First-principles data

gaseous Ru(CO)4(CNMe), name: tetracarbonyl(methyl isocyanide)ruthenium
functional: ωB97M-V//ωB97X-D3(BJ)
Ru 4d component of the MO emptied upon vertical ionization: 50 %
C 2p component of the MO emptied upon vertical ionization: 21 %
O 2p component of the MO emptied upon vertical ionization: 14 %
C 2s component of the MO emptied upon vertical ionization: 9 %
share of the vertical-ionization hole orbital not accounted for by the isolated atoms' occupied shells: 4 %
root-mean-square orbital radius r_rms of the electron removed by vertical ionization: 1.8 Å

the gas-phase reaction SnH3(OiPr) → SnH4 + Me2CO
functional: transition-state theory on r²SCAN-D4//PBE0-D3(BJ)
remark: not checked against measurements
log10 of the HPL rate constant k∞ in s⁻¹ at 200 °C: -8.3
log10 of the HPL rate constant k∞ in s⁻¹ at 300 °C: -4.6
log10 of the HPL rate constant k∞ in s⁻¹ at 400 °C: -2.0

bare W(110), reaction Hf(NMe2)4 → C8H23HfN4* + H* (by C-H scission; Hf(NMe2)4 = tetrakis(dimethylamido)hafnium) at a full inhibitor layer of hexamethyldisilazane (bound by SiMe3(NHSiMe3) → Si2C6H18N* + ½ H2; 2.0 per nm²), less one molecule per cell,, 1.48 nm² cell
functional: r²SCAN+rVV10
remark: not checked against measurements; other bonds change too
transition-state level, with the zero of energy at the separated reactants: -1.29 eV
change in transition-state energy on inhibition, inhibited minus uninhibited, most favourable site on each surface: 2.33 eV
reaction energy from the separated reactants to the adsorbed products: -2.54 eV

the reaction Ru(EtCp)2* → Ru(EtCp)* + (EtCp)* on Ru(0001) precovered with 7.5 O per nm², 1.59 nm² cell
functional: optB88-vdW//rev-vdW-DF2
remark: the same calculation in rev-vdW-DF2 missed its lab check on clean surfaces' barriers; DFT didn't follow the whole path
forward barrier Ea,fwd, referenced to the adsorbed reactant: 1.59 eV
Ea,app (from the gas-phase reactant): 0.18 eV

Pb₂ZrTiO₆ (R3m, No. 160), Sn_Ti
functional: DD-RSH-CAM
q_max (stable charge states): 1 e
lowest stable charge state: 0.00 e

amorphous SiO₂ with 4.1 OH/nm², reaction O-H* + AlMe2(OiPr) → O-AlMe(OiPr)* + CH4 (AlMe2(OiPr) = isopropoxodimethylaluminium) at a full inhibitor layer of acetic acid (bound by AcOH + OH* → C2H3O2* + H2O; 3.4 per nm²), 1.45 nm² cell, gas at 10 Pa
functional: transition-state theory on ωB97M-V//r²SCAN+rVV10
remark: not checked against measurements; an unconfirmed saddle; one patch of a glass that a learned potential made; the separated products may be too high; the slab has a lower form; with estimated vibrations
base-10 logarithm of the per-site net rate in s⁻¹ at 150 °C, assuming no competing reactions: -1.5
base-10 logarithm of the per-site net rate in s⁻¹ at 250 °C, assuming no competing reactions: -1.4
base-10 logarithm of the per-site net rate in s⁻¹ at 350 °C, assuming no competing reactions: -1.6

a-In-Zn-O (In:Zn = 1:5) containing an H_i defect, mean over samples, Fermi level at the conduction band minimum, against ½H2
functional: HSE06 (relaxed in HSE06)
remark: a learned potential made the glass; the activation energy is too high, to judge by measurements
ΔEf(min) + ΔEm(long-range) for charge state +1: 0.10 eV

single gas-phase pair of neutral Br and Ir atoms, lowest electronic state found, relative to the separate atoms
functional: scalar-relativistic Hartree-Fock
remark: not checked against measurements
interaction energy at a separation of 0.35 Å: 9198.3 eV
interaction energy at a separation of 0.4 Å: 6319.3 eV
interaction energy at a separation of 0.45 Å: 4461.1 eV
interaction energy at a separation of 0.5 Å: 3181.0 eV
interaction energy at a separation of 0.6 Å: 1666.7 eV
interaction energy at a separation of 0.7 Å: 943.2 eV